First-principles data

Crystal & Symmetry & Method & Remark & Mixing energy relative to SnSb and YSb in the Fm-3m structure [meV atom⁻¹] \\
\hline
YSn$_{3}$Sb$_{4}$ & Pm-3m, no. 221 & HSE06 & doubtful: it includes the strain energy of another functional's geometry & 92.17 \\
Y3SnSb4 & Pm-3m & vdW-DF2 & doubtful: the cell and its end members may not have kept one structure & 47.61 \\
YSnSb$_{2}$ & P4/mmm, no. 123 & r2SCAN+rVV10 & doubtful: it includes the strain energy of another functional's geometry & 116.1 \\